{"formula": "clean m-HfO₂(1̄11)", "case": "surface O atom (bonded to 3 Hf, and to Zr of the adsorbate; 0.5 Å below the adsorbate-free surface's top heavy atom; one of 2 alike) beside the adsorbed product of the step Zr(NMe2)4 → Zr(NMe2)3* + NMe2*, coverage 0.76 per nm²", "xc": "r2SCAN on r2SCAN+rVV10 geometries", "remark": "the product may have lower forms", "Bader charge of O (ground state) [e]": -1.37, "Bader charge of O (with the core hole, counting its charge) [e]": -0.84}